Within AM05, K2SrSiO4 (space group I-42m) (remark: doubtful: it includes the strain energy of another functional's geometry) is found to have a formation energy of -2.29 eV per atom.